Task: estimate the r2SCAN+rVV10 result for Mg-doped m-HfO2 (space group P21/c), 3.12 cat.% Mg, with 1.56% compensating and 1.56% uncompensated vacancies on the O sites (no applied stress, one SQS realization with cell contents Hf31MgO62).
Answer: Born effective charge Z* of Mg (average) 2.34 e, Born effective charge Z* of Hf (average) 5.05 e and Born effective charge Z* of O (average) -2.56 e